Computed values

wurtzite AlN (P63mc), Y on Al's site next to Zn on Al's site, charge 0, spin 1/2, about Cs symmetry, nucleus: Al with 4 N at 1.85 to 1.89 Å, 1.87 Å from the atom with the most spin, mean of 2 alike / DD-PBE0 on HSE06 geometries (remark: the isotropic part lacks core polarization) / isotropic ²⁷Al hyperfine coupling a: -23.1 MHz / axial ²⁷Al hyperfine coupling b (A∥ = a + 2b): 0.62 MHz
alpha-Al$_{2}$O$_{3}$ (R$\bar{3}$c, no. 167), complex formed by a C dopant on an Al site and a Zn dopant on an Al site, charge -1, spin 1/2, about C1 symmetry, nucleus: Al with 6 O at 1.75 to 2.06 Å, 3.1 Å from the atom with the most spin / r2SCAN on HSE06 geometries (remark: the isotropic part lacks core polarization) / isotropic ²⁷Al hyperfine coupling a: 24.2 MHz / axial ²⁷Al hyperfine coupling b (A∥ = a + 2b): 1.95 MHz